{"compound": "low-density amorphous structure of InGaZnO₄ at 5.53 grams per cubic centimetre", "system": "O atom (neighbours Ga at 1.87 Å (which has 4 O), In at 2.15 Å (5 O), In at 2.19 Å (5 O); 2.86 Å from the defect) at an O vacancy (charge 0; the missing O was bonded to 3 In; nearest metals In at 1.8 Å, In at 2.3 Å, In at 2.3 Å, Ga at 3.6 Å and Zn at 3.6 Å), convolved with a 1 eV broadening function, energies calibrated on the observed peak of ZnO", "method": "r2SCAN with half a core hole", "remark": "such values missed their lab check; a learned potential made the glass", "oxygen K-edge photoabsorption onset (defined by σ reaching 0.25 Mb) [eV]": 530.64, "center of gravity of the O K-edge absorption from 528 to 548 eV [eV]": 538.36, "X-ray absorption peak energy Ep (O K edge, 1st of 2 peaks) [eV]": 533.6, "absorption peak position E_peak at the O K edge (peak 2 of 2) [eV]": 538.8}